When the gas-phase dissociative ionization e⁻ + PMe2(NEt2) → PMe2 + NEt2⁺ (rearranged) + 2 e⁻ is calculated with r2SCAN-D4//ωB97X-D3(BJ) (remark: not checked against measurements), the 0 K thermochemical threshold energy is 7.82 eV.
We ran PBE0-D3(BJ) on gaseous Ge(CF3)4 and found that its permanent electric dipole moment is 0.00 D, its highest occupied molecular orbital (HOMO) energy is -10.18 eV, its computed H-L gap is 9.69 eV, its ZPVE is 148.4 kJ/mol, its S°(298 K) is 560 J/(mol K) and its harmonic wavenumber of the strongest infrared band is 1193 cm⁻¹.
We ran ωB97M-V/SMD//B3LYP-D4 with 12 explicit outer waters plus a DLPNO-CCSD(T) correction found without them on the deprotonation of [Cu(C2H3O2)(H2O)] to [Cu(C2H3O2)(OH)]⁻ and H⁺ in aqueous solution (ligand, in any protonation state: acetate) (remark: the same calculation in ωB97M-V/SMD missed its lab check; the method's mean absolute error on like measurements is 1.9 log units) and found that its acid dissociation constant (pKa) at 25 °C is 7.3.
When wurtzite Al0.67Sc0.33N with 2.08% Zn and 2.08% Hf on the cation sublattice (fully relaxed, single Al30Sc16HfZnN48 SQS) is calculated with r2SCAN meta-GGA (remark: the same calculation in r2SCAN+rVV10 missed its lab check), the ε_∞,⊥ is 5.04 and the ε_∞ parallel to c is 5.30.
When a free-standing (111) slab of polar orthorhombic (Pca21) HfO2 with 5 cation layers (polar axis along c, each face with 1 extra O in peroxide form per 45 Å² surface cell) is calculated with r2SCAN+rVV10 (remark: not checked against measurements), the cation-plane spacing d(1–2), numbered inwards from the face at the positive end of the polarisation is 2.980 Å, the cation-plane spacing d(2–3), numbered inwards from the face at the positive end of the polarisation is 2.959 Å, the cation-plane spacing d(3–4), numbered inwards from the face at the positive end of the polarisation is 2.960 Å and the cation-plane spacing d(4–5), numbered inwards from the face at the positive end of the polarisation is 2.935 Å.
When gaseous Rh(NMe2)2 (name: bis(dimethylamido)rhodium) is calculated with B2GP-PLYP-D3(BJ)//ωB97X-D3(BJ) (remark: not checked against measurements; a ground state's spin is unsure; spin-contaminated), the vertical photodetachment energy of the anion is 1.04 eV.
When CH3C(C)C(C)CH3(ad) → 2 CH3CC(ad) on RuSi(110) (CsCl type, Ru/Si-terminated) is calculated with rev-vdW-DF2 (remark: this method missed its lab check), the E_a from the adsorbed reactant is 1.86 eV.
When gaseous WH(C2H5)Cp2 is calculated with ωB97X-D3(BJ), the net dipole moment is 1.84 D.
We ran a collision-limit estimate on ωB97M-V//PBE0-D3(BJ) on the gas-phase reaction HfF2Cl2 → HfFCl2 + F (remark: not checked against measurements) and found that its common logarithm of an upper bound on the high-pressure-limit rate constant in s⁻¹ at 200 °C is -55.6, its common logarithm of an upper bound on the high-pressure-limit rate constant in s⁻¹ at 300 °C is -42.9 and its common logarithm of an upper bound on the high-pressure-limit rate constant in s⁻¹ at 400 °C is -34.0.
When an O atom (bonded to Mo, and to Mo of the surface) of intact adsorbed MoO2Cl2 on bare Mo(110) (coverage 0.89 per nm²) is calculated with RPBE ΔSCF on r2SCAN+rVV10 geometries (remark: its lab check passed, but had no case like this; partly dissociated, with a bond stretched by over 18%; at best metastable, as a reacted form is lower), the Fermi-referenced O 1s XPS binding energy calibrated to a single measured peak is 529.93 eV.
We ran RPBE on rescaled r2SCAN geometries on an excess fluorine atom in a-Ti37Al27C36 (ZPE-uncorrected, 1.80, 1.81 and 2.67 Å from nearby aluminum atoms, at the highest TS of one cell's lowest-barrier percolating path) (remark: not checked against measurements; for H in metallic glasses such barriers are mostly above the measured ones; a learned potential made the glass) and found that its E_a for permeation from F2(g) per atom is -1.85 eV and its E_a for diffusion is 1.80 eV.
We ran r2SCAN+rVV10 on the band of the antisymmetric P-H stretch of PH2 bonded to P (one mode per cell) at the reacting site after the step PH3(g) + H* → PH2* + H2(g) (at a surface P atom; with one H on each dimer) on H-covered In0.5Ga0.5P(001)-2×2 (cell covering 1.3 square nanometres) (remark: the product may have lower forms) and found that its average length of the stretching bonds is 1.421 Å and its axial component of the bond's Cartesian interatomic force constant is 19.8 eV/Å².
We ran vdW-DF2 on CF2 adsorbate on the clean (0001) surface of ruthenium (undissociated, 0.99 molecules/nm²) (remark: the same calculation in r2SCAN+rVV10 missed its lab check) and found that its adsorption energy, negative when adsorption is favourable is -2.11 eV.
When the reaction AlH(CH3)Cl* → Al(CH3)Cl* + H* on Al-terminated RuAl(100) is calculated with harmonic transition-state theory on rev-vdW-DF2 (remark: this method missed its lab check on barriers), the log10(k_f/s⁻¹) at 200 °C is 3.2, the log10(k_f/s⁻¹) at 300 °C is 5.1, the log10(k_f/s⁻¹) at 400 °C is 6.4, the log10 of the site-normalized backward rate constant in s⁻¹ at unit coverages, 300 °C is 11.3 and the log10 of the reaction probability per incident gas molecule at 300 °C is 0.0.
We ran CCSD(T)//ωB97X-D3(BJ) on the IrCl(CO) + CO dissociation channel of the isolated IrCl(CO)2 molecule (remark: not checked against measurements; includes a large, rough spin-orbit shift) and found that its BDE at 0 K is 2.56 eV.
When an O atom (bonded to 3 Ga; 2.29 Å from the defect) at an O vacancy holding two H (charge +2; as one H on metal and a hydroxyl; the missing O was bonded to 4 Ga; nearest metals Ga at 1.8 Å, Ga at 2.0 Å, Ga at 2.2 Å, Ga at 2.2 Å and Ga at 3.3 Å) in amorphous In-Ga oxide (In:Ga = 1:2) is calculated with r2SCAN meta-GGA (remark: such values missed their lab check; a learned potential made the glass), the ¹⁷O quadrupolar coupling constant C_Q is 5.18 MHz and the asymmetry parameter η of the electric field gradient tensor is 0.21.